Simulation summary

Q: What does r2SCAN+rVV10 give for a single Mn atom adsorbed on clean orthorhombic NiSi(010) (Pnma axes, b shortest) (remark: the thin slab distorts; the surface is metastable, as it has a lower form)?
A: The closest Si separation at the diffusion saddle point (lowest-barrier hop) is 2.37 angstrom, the adatom height at the transition state of the easiest hop, relative to the clean surface's outermost atom is 1.47 angstrom, the Bader partial charge at the lowest-barrier hop's transition state is 0.58 e and the adatom spin moment magnitude (Hirshfeld) at the lowest-barrier hopping saddle point is 4.60 μB.